r2SCAN+D3(BJ) gives monoclinic S4Se2Sn2Ti [Cm, No. 8] a ΔEf of -0.8 eV/atom.
PBEsol predicts that monoclinic Ge3Sc4Si5 [Cm, No. 8] has a ΔEf of -0.6 eV/atom.
r2SCAN predicts that tetragonal Ag4Ca2Ga3Mg [P-4m2, No. 115] has a ΔEf of -0.3 eV/atom.
r2SCAN predicts that tetragonal Ag3Hf4Ru [P4/mmm, No. 123] has a ΔEf of -0.1 eV/atom.
HSE06 predicts that Mg3Al2S5Se [R3] has a ΔEf of -1.3 eV/atom.
rev-vdW-DF2 predicts that triclinic SSe3Sn2 [P-1, No. 2] has a ΔEf of -0.4 eV/atom.
r2SCAN gives Pb3Hg2S4Te [Imm2] a ΔEf of -0.3 eV/atom.
r2SCAN+SOC gives monoclinic BiCu4In3 [C2/m, No. 12] (remark: doubtful: it includes the strain energy of another functional's geometry) a ΔEf of 0.1 eV/atom.
r2SCAN gives rhombohedral Ag2Co3Ta2 [R3m, No. 160] a ΔEf of 0.4 eV/atom.
LDA predicts that cubic Cd2ScZn [Fm-3m, No. 225] has a ΔEf of -0.2 eV/atom.
optB88-vdW gives MoFeIrGe [R3m] (remark: doubtful: it includes the strain energy of another functional's geometry) a ΔEf of 0.0 eV/atom.
r2SCAN+D3(BJ) gives trigonal MoNbS6W [P3m1, No. 156] a ΔEf of -1.1 eV/atom.
RPA@r2SCAN gives WMoS2Se2 [P3m1] a ΔEf of -0.8 eV/atom.
vdW-DF3-opt2 predicts that orthorhombic AlGePtSc [Cmcm, No. 63] (remark: doubtful: it includes the strain energy of another functional's geometry) has a ΔEf of -0.9 eV/atom.
HSE06 predicts that trigonal C4Cr2SiZr [P3m1, No. 156] (remark: doubtful: it includes the strain energy of another functional's geometry) has a ΔEf of 0.4 eV/atom.
rVV10 predicts that monoclinic In4S3Se5 [Cm, No. 8] (Cm ordering, 52% unlike pairs) has a ΔEf of -0.4 eV/atom.